At the r²SCAN molecular dynamics level, the recoil ejection of Cl from the surface of Si(111) surface with every top-layer atom capped by a single Cl (single trajectory, topmost Cl bonded to 1 surface Si atom and given 4.977 eV of kinetic energy along the outward normal, 1.15 nm² supercell, T = 0 K) shows a force on Cl at 10.26 fs (positive back toward the surface) of 2.83 eV/Å, a force on Cl at 23.04 fs (positive back toward the surface) of 2.37 eV/Å, a force on Cl at 39.39 fs (positive back toward the surface) of 1.81 eV/Å, a force on Cl at 57.44 fs (positive back toward the surface) of 0.96 eV/Å and a force on Cl at 85.27 fs (positive back toward the surface) of 0.29 eV/Å.